Computed values

compound, space group, method, result
Li₅CuAs₂, "P6̄m2, #187", r²SCAN+rVV10, ΔEf -0.69 eV/atom
Cs₂CuCrCl₆, "Fm3̄m, #225", r²SCAN+U, cell volume per atom 24.8 Å^3/atom
KMgBi, "P4/nmm, #129", PBE, mass density 4.37 g cm⁻³; energy above the convex hull of competing phases -198 meV atom⁻¹; E_coh 2.13 eV/atom
CaSc₂Te₄, "R3̄m, #166", PBE, net spin moment 0.00 Bohr magnetons per atom